Formula  Space group  Case  Functional  Remark  Result
CaPt3Al2  P6/mmm  -  PBEsol  doubtful  density of states within about 0.4 eV of the Fermi energy 0.264 states/eV per atom
AuCu4Sn3  Pmm2  substitutional Ag impurity at the Au site (Ag_Au), 1 in 4  PBEsol  -  density of states within about 0.4 eV of the Fermi energy 0.403 states/eV per atom
Au5Sn  R32  substitutional Sc impurity at the Sn site (Sc_Sn), 1 in 4  r2SCAN+SOC  -  density of states within about 0.4 eV of the Fermi energy 0.303 states/eV per atom
Hf2PdAg3  P4mm  Pt substituting for Pd, 1 in 4  PBEsol  -  density of states within about 0.4 eV of the Fermi energy 0.405 states/eV per atom
HfPd9Zn2  P4/mmm  -  HSE06  -  density of states within about 0.4 eV of the Fermi energy 0.603 states/eV per atom
Mg4Ta3TiN8  R-3m  -  PBEsol  -  density of states within about 0.4 eV of the Fermi energy 0.268 states/eV per atom
Ti5Sn3  P63/mcm  -  GAM  -  density of states within about 0.4 eV of the Fermi energy 0.946 states/eV per atom
Ge2SiC  Pm  -  LDA  -  density of states within about 0.4 eV of the Fermi energy 0.090 states/eV per atom
CaIr2Ge2  I4/mmm  substitutional Ru impurity at the Ir site (Ru_Ir), 1 in 10  HSE06  -  density of states within about 0.4 eV of the Fermi energy 0.236 states/eV per atom
LaPdNi3B  P6/mmm  neutral La vacancy (18-fold site), 36-atom cell  r2SCAN+rVV10+SOC  -  density of states within about 0.4 eV of the Fermi energy 0.382 states/eV per atom
Zr6FeGa2  P-62m  neutral Ga vacancy, 27-atom cell  PBEsol  -  density of states within about 0.4 eV of the Fermi energy 1.112 states/eV per atom
Sc2MoCr  P4mm  -  r2SCAN+rVV10  -  density of states within about 0.4 eV of the Fermi energy 0.899 states/eV per atom
modified-fluorite RuO2  -  substitutional Ni impurity at the Ru site (Ni_Ru), 1 in 16  AM05  -  density of states within about 0.4 eV of the Fermi energy 0.538 states/eV per atom
La2PdAs2  P63/mmc  neutral La antisite on the Pd site (La_Pd), 30-atom cell  r2SCAN+SOC  -  density of states within about 0.4 eV of the Fermi energy 0.326 states/eV per atom
BaMgGa4  P6/mmm  -  SOGGA11  -  density of states within about 0.4 eV of the Fermi energy 0.484 states/eV per atom
Co2Ag2CuRu  C2/m  -  PBEsol  -  density of states within about 0.4 eV of the Fermi energy 0.947 states/eV per atom; spin polarization near E_F -39.45 %; highest spin moment of any atom 1.850 Bohr magnetons